Calculated properties

r2SCAN run on 4H-CSi, complex formed by O on the C site and a vacant C site finished: pair binding energy (O_C (q = +2) + Va_C (q = +2) -> (O_C-Va_C) (q = +4), energy cost of separating the pair) = -1.60 eV, pair binding energy (O_C (q = +2) + Va_C (q = 0) -> (O_C-Va_C) (q = +2), energy cost of separating the pair) = 1.29 eV, pair binding energy (O_C (q = +1) + Va_C (q = 0) -> (O_C-Va_C) (q = +1), energy cost of separating the pair) = 2.12 eV, pair binding energy (O_C (q = 0) + Va_C (q = 0) -> (O_C-Va_C) (q = 0), energy cost of separating the pair) = 2.77 eV, pair binding energy (O_C (q = 0) + Va_C (q = -1) -> (O_C-Va_C) (q = -1), energy cost of separating the pair) = 2.46 eV